{"compound": "Sc-O scission intermediate (Sc2O3 model cluster: Sc(OH)F(H2O)-OSc(OH)2(H2O), etchant: F⁻, solvent: water)", "system": "3 further explicit waters, etchant at 1 mol/L, a path on which the metal first binds the new group; at this point: with the bond whole and a new group other than water on the metal", "method": "ωB97M-V/SMD//B3LYP-D4", "Wiberg bond order between the central Sc and the leaving O": 0.39, "net atomic charge of the scandium centre from intrinsic atomic orbitals [e]": 1.39, "leaving-oxygen IAO charge [e]": -0.87}